Computed values

| Compound | Space group | System | Method | Remark | Result |
|---|---|---|---|---|---|
| hydroxylated α-cristobalite SiO2(101) surface with a single-silanol density of 4.9 OH/nm² | - | etch step (*NH)(*O)2SiF + HF(g) + HF(g) → (*O)2SiF2···*NH2 + HF(g) (HF adding across the Si-N back bond, with a second HF as the proton's relay; NH in place of one of the site's O neighbours), A = 1.63 nm² per surface cell | ωB97M-V//r²SCAN+rVV10 with a CCSD(T) cluster correction | r2SCAN+rVV10 missed its lab check on barriers; a better way to the gas may need less | overall barrier (largest rise from any state to a later one, desorption included) 0.67 eV |
| gaseous Cu(thd)⁻ | - | doublet, anion of: (2,2,6,6-tetramethyl-3,5-heptanedionato)copper | ωB97X-D3(BJ) | - | Hirshfeld charge on the Cu atom -0.30 e; Hirshfeld charge on the 2,2,6,6-tetramethyl-3,5-heptanedionato ligand -0.70 e; Hirshfeld spin population on the Cu atom 0.92; Hirshfeld spin population on the 2,2,6,6-tetramethyl-3,5-heptanedionato ligand 0.08 |
| bare W(110) slab | - | (diisopropylamino)silane adsorbed on a full inhibitor layer of butanethiol (bound by BuSH → C4H9* + S* + ½ H2; 2.7 per nm²), slab cell with a surface area of 1.48 nm² | r²SCAN+rVV10 | not checked against measurements; the inhibitors move aside, over an unknown barrier | molecular adsorption energy (negative if bound) -1.41 eV |
| ScAl7N8 | Cm | Fe on Sc's site, an ordered alloy, with the pure elements as reservoirs | rev-vdW-DF2 with HSE06 band edges | not checked against measurements | formation energy with Fermi level in mid gap 3.70 eV; most stable charge with Fermi level in mid gap 0.00 e |
| fragmentation of an isolated SnCl2(CO) molecule into SnCl2⁻ and CO upon electron attachment | - | - | r²SCAN-D4//ωB97X-D3(BJ) | not checked against measurements | thermochemical threshold energy at 0 K -1.46 eV |
| V_O near the a-SiO2/a-InGaZnO4 interface | - | at a depth of 0.7 Å in amorphous InGaZnO4 from interface 2, with 1 In, 1 Si and 1 Zn nearest neighbors | DFT-HSE06 | one site in one model; one charge is only metastable; the glass itself may hold the carrier; a lower structure may be missing; this method missed its lab check; includes rebonding | mass-weighted displacement ΔQ between the charge states (+2/0) 15.8 amu^½ Å |
| otherwise clean Al0.5Ga0.5N(10-10) | - | reaction H* + H* → H2(g) (recombinative desorption) at two bonded surface atoms (Ga-H and N-H), 1.27 nm² cell | r²SCAN+rVV10 | not checked against measurements; one random arrangement of the alloy | reaction energy (to the separated products) 1.91 eV; reaction energy (to the adsorbed products, before desorption) 1.74 eV; desorption energy of the gaseous product 0.18 eV |
| ferroelectric orthorhombic (Pca2_1) Hf0.75Zr0.25O2 with 3.12% uncompensated oxygen vacancies (per O site) | - | zero stress, single Hf24Zr8O62 SQS, single domain, axis 1 ∥ long axis, axis 3 ∥ P (fluorite reference) | DFT-r2SCAN | not checked against measurements | piezoelectric constant e33 -1.63 C/m²; piezoelectric constant e31 -1.69 C/m²; piezoelectric constant e32 -1.50 C/m²; piezoelectric constant e15 -0.26 C/m²; piezoelectric constant e24 0.64 C/m² |
| La-substituted CaTiO3 perovskite (2 La replacing Ca, 1 Ca vacancy, 8-f.u. cell) | - | lowest arrangement found, stress-free, space group Pmm2, pseudocubic axes a ≤ b ≤ c | PBEsol on r²SCAN+rVV10 geometries | this method missed its lab check | optical permittivity along a 5.99; optical permittivity along b 6.24; optical permittivity along c 5.82 |
| an isolated pair of neutral Se and Cd atoms | - | lowest electronic state found, head-on collision, by centre-of-mass energy | scalar-relativistic PBE0 | not checked against measurements | distance of closest approach (at 1 eV) 1.944 Å; distance of closest approach (at 3 eV) 1.829 Å; distance of closest approach (at 10 eV) 1.626 Å; distance of closest approach (at 30 eV) 1.394 Å; distance of closest approach (at 100 eV) 1.126 Å; distance of closest approach (at 300 eV) 0.898 Å |
| InP:Ge (F-43m, N_Ge = 6.1×10²⁰ cm⁻³, 3.12% of P sites) | - | without spin-orbit coupling, r2SCAN+rVV10 cell size and shape kept as before doping, periodically spaced neutral dopants | LAK on r²SCAN geometries | not checked against measurements | shift of the valence band edge on doping (aligned at the host's cores) 0.197 eV; spectral weight kept by the valence band edge 80 %; share of the valence band edge on Ge 12 %; shift of the conduction band edge on doping (aligned at the host's cores) 0.065 eV; spectral weight kept by the conduction band edge 98 %; share of the conduction band edge on Ge 1.0 % |
| AlH3 on Co(0001) | - | - | rev-vdW-DF2 | this method missed its lab check on binding energies; some starts fell apart, so it may be short-lived | harmonic free energy of adsorption at 10 Pa (200 °C) -1.26 eV; harmonic free energy of adsorption at 10 Pa (300 °C) -1.01 eV; harmonic free energy of adsorption at 10 Pa (400 °C) -0.77 eV |